{"compound": "La₂ScAlO₆ (lanthanum scandium aluminum oxide)", "space_group": "R3̄", "method": "MS2", "median energy of optical transitions [eV]": 8.639}
{"compound": "NaIn₂Br₃ (sodium indium bromide)", "space_group": "Immm", "method": "GAM", "bulk modulus [GPa]": 15}
{"compound": "WTa5Al2", "space_group": "P-4m2", "method": "HSEsol", "calculated band gap [eV]": 0.00}
{"compound": "Na₂LiVH₆ (sodium lithium vanadium hydride)", "space_group": "Fm3̄m", "method": "GGA-PBEsol", "second-order elastic constant C44 [GPa]": 27.74, "largest local magnetic moment (spin contribution) [μ_B]": 1.732, "Voigt-Reuss-Hill Poisson ratio ν_VRH": 0.203, "v_L (polycrystal) [km/s]": 6.317, "transverse wave speed c_T in a polycrystalline solid [km/s]": 3.855, "elastic Debye temperature θ_D [K]": 587.0}
{"compound": "Hf-Pd-Ni-Al compound HfPdNiAl", "space_group": "P6₃mc", "method": "GGA-PBEsol", "E_f [eV per atom]": -0.73}
{"compound": "ordered Zn₀.₅Hg₀.₅S₀.₅Se₀.₅", "space_group": "P3m1", "system": "biaxial ε_∥ = -4.5%, (101̄0) plane", "method": "HSE", "cell volume per atom [Å3/atom]": 23.4}
{"compound": "CaCoS2O8", "space_group": "C2/m", "system": "spins parallel", "method": "GGA-PBEsol", "largest local magnetic moment (spin contribution) [μ_B]": 2.609}
{"compound": "Ba4FeRe2O12", "space_group": "C2/m", "method": "r²SCAN", "total magnetic moment per atom [μB/atom]": 0.21}